Calculated properties

A Cu dopant on a Ti site in rhombohedral barium titanate was studied in DD-RSH-CAM (remark: a further charge may be stable; this method missed its lab check), where its maximum stable charge state equals 0.00 e and its lowest stable charge state equals -3 e.
Within r2SCAN+rVV10//rev-vdW-DF2, CH3OH* → CH2OH* + H* on Rh(111) precovered with 9.9 CO/nm² (1.01 nm² surface supercell) (remark: the same calculation in rev-vdW-DF2 missed its lab check on clean surfaces' barriers; the barrier may be too high, as the path starts above the reactants' lowest state; the slab's lower magnetic state isn't used) is found to have a reaction barrier measured from the adsorbed reactant of 1.04 eV, a reverse reaction barrier with respect to separately adsorbed products of 0.49 eV and a change in transition-state energy from the clean surface, with both energies relative to the gas of 0.23 eV.